First-principles data

DyO₆RhSr₃ (R3̄c) by r2SCAN => Sr RMS displacement per axis at 298 K 0.074 Å, Dy RMS displacement per axis at 298 K 0.062 Å, Rh RMS displacement per axis at 298 K 0.055 Å, O RMS displacement per axis at 298 K 0.081 Å
ordered Cd₀.₂₅Zn₀.₇₅Se (P4̄m2) by r2SCAN+rVV10 and r2SCAN (remark: signs depend on the cell's orientation) => piezoelectric strain coefficient d15 -4.1 pC/N, piezoelectric strain coefficient d31 -1.2 pC/N
Er₂Mn₂O₇ pyrochlore, 600 K by r2SCAN+U => frequency ω at which the normalized cumulative κL of 100 nm grains reaches 50% 80 cm⁻¹, frequency ω at which the normalized cumulative κL of 100 nm grains reaches 90% 389 cm⁻¹
InNb₃O₉ (P2₁), conduction electrons by HSE06 with spin–orbit coupling => 600 K Seebeck coefficient when doped to 1e+18 carriers per cubic centimeter -612 μV/K, 600 K Seebeck coefficient when doped to 1e+19 carriers per cubic centimeter -414 μV/K, 600 K Seebeck coefficient when doped to 1e+20 carriers per cubic centimeter -225 μV/K, 600 K Seebeck coefficient when doped to 1e+21 carriers per cubic centimeter -84 μV/K